At the r²SCAN level, tetragonal ZnIr5Mg2B2 (P4/mbm) shows an Ir 5d PDOS at E<sub>F</sub> (states/eV/Ir atom) of 0.37, a Zn 3d PDOS at E<sub>F</sub> (states/eV/Zn atom) of 0.028 and a B 2p PDOS at E<sub>F</sub> (states/eV/B atom) of 0.19. According to r²SCAN, VMoSi (P-62m) has a V 3d PDOS at E<sub>F</sub> (states/eV/V atom) of 0.53, a Mo 4d PDOS at E<sub>F</sub> (states/eV/Mo atom) of 0.29 and a Si 3p PDOS at E<sub>F</sub> (states/eV/Si atom) of 0.052. According to r²SCAN, Pd<sub>15</sub>Cu<sub>4</sub>In (P4/mmm) has a Pd 4d PDOS at E<sub>F</sub> (states/eV/Pd atom) of 1.15, a Cu 3d PDOS at E<sub>F</sub> (states/eV/Cu atom) of 0.15, an In 5s PDOS at E<sub>F</sub> (states/eV/In atom) of 0.14 and an In 5p PDOS at E<sub>F</sub> (states/eV/In atom) of 0.19. At the r²SCAN level, Ca<sub>2</sub>CoAl<sub>4</sub>Ge<sub>2</sub> (I4/mmm) shows a Ca 3d PDOS at E<sub>F</sub> (states/eV/Ca atom) of 0.17, a Co 3d PDOS at E<sub>F</sub> (states/eV/Co atom) of 0.20, an Al 3p PDOS at E<sub>F</sub> (states/eV/Al atom) of 0.20, a Ge 4s PDOS at E<sub>F</sub> (states/eV/Ge atom) of 0.010 and a Ge 4p PDOS at E<sub>F</sub> (states/eV/Ge atom) of 0.24. At the r²SCAN level, Pd6Al2B (Fm-3m) shows a Pd 4d PDOS at E<sub>F</sub> (states/eV/Pd atom) of 0.29, an Al 3p PDOS at E<sub>F</sub> (states/eV/Al atom) of 0.50 and a B 2p PDOS at E<sub>F</sub> (states/eV/B atom) of 0.24. At the r²SCAN level, LaY<sub>4</sub>P<sub>5</sub> (Immm) shows a La 5d PDOS at E<sub>F</sub> (states/eV/La atom) of 0.069, a La 4f PDOS at E<sub>F</sub> (states/eV/La atom) of 0.018, an Y 4d PDOS at E<sub>F</sub> (states/eV/Y atom) of 0.055 and a P 3p PDOS at E<sub>F</sub> (states/eV/P atom) of 0.065. According to r²SCAN, SmMgIn (P-62m) has a Sm 5d PDOS at E<sub>F</sub> (states/eV/Sm atom) of 0.26, an In 5s PDOS at E<sub>F</sub> (states/eV/In atom) of 0.001 and an In 5p PDOS at E<sub>F</sub> (states/eV/In atom) of 0.084. At the r²SCAN level, SrMgGaGe<sub>2</sub> (I-4m2) shows a Sr 4d PDOS at E<sub>F</sub> (states/eV/Sr atom) of 0.27, a Ga 4s PDOS at E<sub>F</sub> (states/eV/Ga atom) of 0.093, a Ga 4p PDOS at E<sub>F</sub> (states/eV/Ga atom) of 0.24, a Ge 4s PDOS at E<sub>F</sub> (states/eV/Ge atom) of 0.068 and a Ge 4p PDOS at E<sub>F</sub> (states/eV/Ge atom) of 0.41.